DFT results

NH2/NH-terminated β-Si3N4(0001) with 6.0 NH2 nm⁻² and 6.0 NH nm⁻², N atom (in C2H10N3Si; bonded to 2 H and N) of the adsorbed product of the step N-SiH(NMe2)2* + N2H4 → N-SiH(NMe2)(NHNH2)* + HNMe2 (earlier: SiH(NMe2)3 binds at N-H and loses NMe2 as HNMe2), coverage 0.67 per nm² by r2SCAN+rVV10 (remark: the product may have lower forms) => length of the N–H bond 1.02 angstrom, N-N bond distance 1.44 angstrom, z coordinate relative to the highest non-hydrogen atom of the slab without adsorbate 2.0 angstrom